Calculated properties

[DD-r2SCAN] 3C-silicon carbide, Mg atom occupying a Si lattice site (MgSi), lowest-energy configuration for each charge state (remark: not checked against measurements): transition level ε(-1/-2) measured from the VBM = 1.44 eV, rate of change with pressure of E_T − E_V for the (-1/-2) level = 3 meV/GPa, pressure derivative of the (-1/-2) level depth below the conduction-band minimum = -4 meV/GPa
[transition-state theory on r2SCAN+rVV10] clean (111) facet of Cu, reaction Ru(tmm)(CO)3 → Ru(tmm)(CO)2* + CO* (Ru(tmm)(CO)3 = tricarbonyl(trimethylenemethane)ruthenium) at a full inhibitor layer of 1-octanethiol (bound by OctSH → C8H17S* + ½ H2; 6.1 per nm²), 1.48 nm² surface unit cell, gas-phase pressure of 10 Pa (remark: not checked against measurements; a surface atom is drawn up, over an unknown barrier; an inhibitor lifts off the surface, over an unknown barrier; from a constrained structure, not a true saddle; includes a rearrangement of the surface; the inhibitors move aside, over an unknown barrier; with estimated vibrations): Arrhenius activation energy referenced to the adsorbed state at 250 °C = 5.56 eV, log10(ν / s⁻¹) of the reaction out of the adsorbed state at 250 °C = 13.0, log10 of the surface reaction rate constant relative to the adsorbed state, k in s⁻¹, T = 250 °C = -40.6, log10 of the fraction of impinging molecules that react at 250 °C = -56.2
[r2SCAN+rVV10] SiI4 on amorphous HfO2 with 6.7 OH/nm², adsorbed as the whole molecule, 0.84 per square nanometre (remark: one small patch, and a learned potential made the glass; at best metastable, as a reacted form is lower in r2SCAN+rVV10): surface distortion energy = 2.18 eV, ΔE_def of the adsorbate = 2.86 eV, interaction energy between the deformed adsorbate and the deformed surface = -6.62 eV, ΔE_c,nl on adsorption (nonlocal dispersion term) = -0.71 eV, ΔZPVE upon adsorption = 0.02 eV, highest harmonic vibrational frequency of the adsorbate = 644 cm^-1
[optB88-vdW//rev-vdW-DF2] CO2* on Si-terminated Mo5Si3(110) (remark: the same calculation in rev-vdW-DF2 missed its lab check on binding energies): harmonic-oscillator adsorption free energy at 10 Pa, 200 °C = 0.50 eV, harmonic-oscillator adsorption free energy at 10 Pa, 300 °C = 0.74 eV, harmonic-oscillator adsorption free energy at 10 Pa, 400 °C = 0.98 eV
[HSE06 hybrid DFT] hexagonal lanthana, vacancy-H pair (V_O–H_i), charge -2, spin 3/2, on the O site with 4 La at a mean 2.39 Å, about C3v symmetry, nucleus: O with 4 La at 2.31 to 2.46 Å, 2.41 Å from the atom with the most spin, mean of 3 alike (remark: the ground state is unsure): ¹⁷O principal hyperfine coupling constant (smallest in magnitude) = 1.28 MHz, intermediate-magnitude principal value of the ¹⁷O hyperfine tensor = -1.42 MHz, principal component of A(¹⁷O) with the largest absolute value = -3.23 MHz, A_iso^core(¹⁷O) = 1.45 MHz
[r2SCAN+rVV10] single Ta atom on suspended monolayer h-BN with a six-atom nanopore (one ring missing), 6 rim atoms each saturated by one H, adsorbed state, relaxed: Bader charge on the Ta atom = 0.65 e, Hirshfeld magnetic moment of Ta = 2.58 Bohr magnetons, total spin moment of the cell = 3 Bohr magnetons, shortest Ta-H distance = 1.88 Å, shortest Ta-B distance = 2.19 Å, shortest Ta-N distance = 2.29 Å
[r2SCAN meta-GGA] interstitial H atom in the vicinity of the a-SiO2/a-InGaZnO4 interface, 0.6 Å from interface 2 in a-SiO2, bonded to 1 O for q = +1 and to 1 In + 1 Zn for q = -1 (remark: one site in one model; shallow levels aren't counted): Fermi-level-independent charge state in the band gap of amorphous InGaZnO4 = 1 e
[r2SCAN+rVV10] TaCl5 on am-SiO2 with a surface Si-CH3 concentration of 4.1×10¹⁴ cm⁻², adsorbed as the whole molecule, 0.69 per square nanometre (remark: one small patch, and a learned potential made the glass): surface distortion energy = 0.25 eV, ΔE_def of the adsorbate = 0.38 eV, interaction energy between the deformed adsorbate and the deformed surface = -1.18 eV, ΔE_c,nl on adsorption (nonlocal dispersion term) = -0.43 eV, ΔZPVE upon adsorption = 0.02 eV, highest harmonic vibrational frequency of the adsorbate = 405 cm^-1
[r2SCAN meta-GGA] FCC Cu(111)/HCP Ru(0001) heterointerface containing nitrogen at an areal density of 6.8 atoms/nm², lower crystal first, 13:12 ratio of surface cells, max. strain 1.4%, 16° between close-packed directions of adjacent crystals (remark: an idealized interface): mean net Bader charge on interlayer N = -1.08 e, minimum N-Cu distance = 1.86 Å, minimum N-Ru distance = 1.91 Å
[HSE06 hybrid DFT] diamond cubic Si in Fd-3m, Mn on Si's site, charge -1, spin 2, about Cs symmetry, nucleus: Si with 3 Si at 2.32 to 2.36 Å and 1 Mn at 2.43 Å, 2.43 Å from the atom with the most spin, mean of 2 alike (remark: may be spin-contaminated): atomic spin population (Voronoi partitioning) = -0.052 electrons, s-projected spin magnetization within the atom's PAW sphere = -0.013 electrons, p-orbital spin population in the atom's PAW sphere = -0.043 electrons, atomic d spin population ρ_d (PAW sphere) = 0.006 electrons
[r2SCAN+rVV10] HCOOH adsorbed on the bare a-InGaZnO4 surface (a = amorphous), adsorbed as the whole molecule, 0.86 per square nanometre (remark: one small patch, and a learned potential made the glass; at best metastable, as a reacted form is lower in r2SCAN+rVV10): Bader charge on the adsorbate (net, positive for electron loss) = 0.02 e, change in vacuum level on adsorption = -0.49 eV
[r2SCAN + Boltzmann transport] hcp Ru(10-10) with a flat, clean surface, termination with d₁₂ = 0.78 Å as cut, surface area per cell 92 Å² (remark: this method missed its lab check): non-specularity 1 − p of electron scattering (0 if specular) = 0.454, surface-scattering contribution to the resistivity–thickness product per surface, thick-film limit, averaged over current directions = 3.07 μΩ cm nm, resistivity size-effect coefficient per surface, Δρ × t, thick-film limit, transport along [1-210] = 3.34 μΩ cm nm, resistivity size-effect coefficient per surface, Δρ × t, thick-film limit, transport along [0001] = 2.77 μΩ cm nm, non-specularity 1 − p of electron scattering, unrelaxed geometry (0 if specular) = 0.388, fully diffuse value of one surface's contribution to (ρ − ρ_0)d in a thick film = 6.76 μΩ cm nm
[scalar-relativistic MP2] isolated neutral Co–Au atom pair, ΔE = E_pair − ΣE_atom, lowest electronic state identified (remark: not checked against measurements): two-body interaction energy at 0.35 Å separation = 7591.5 eV, two-body interaction energy at 0.9 Å separation = 260.9 eV, two-body interaction energy at 1 Å separation = 160.4 eV, two-body interaction energy at 1.1 Å separation = 100.9 eV, two-body interaction energy at 1.2 Å separation = 63.10 eV, two-body interaction energy at 1.3 Å separation = 40.30 eV
[ωB97X-D3(BJ)] gaseous Rh(CO)(PMe3)⁻, singlet, anion of: carbonyl(trimethylphosphine)rhodium: Rh–C interatomic distance (central atom to ligand) = 1.812 Å, internuclear separation R(Rh–P) = 2.171 Å, ∠C–Rh–P = 121 °
[r2SCAN+rVV10] a single Cu adatom on Rh(111) under 1.5% of biaxial compression (remark: not checked against measurements; the slab's magnetism may be an artefact): E_d (hopping, easiest direction) = 0.116 eV
[RPBE ΔSCF on r2SCAN+rVV10 geometries] Mo(110), with half a layer of O in threefold hollows (2×1), surface Mo atom (bonded to O and 10 Mo, and to S of the adsorbate; 1.1 Å below the adsorbate-free surface's top heavy atom) beside reacted BuSH (split into C4H9S (on Mo) and H (on Mo)), coverage 0.89 per nm² (remark: its lab check passed, but had no case like this; other products may be lower): Mo 3d5/2 core-level binding energy (CLBE, Fermi-level reference, aligned to one measured peak) = 228.07 eV, ΔE_B(Mo 3d5/2) relative to the substrate line = 0.18 eV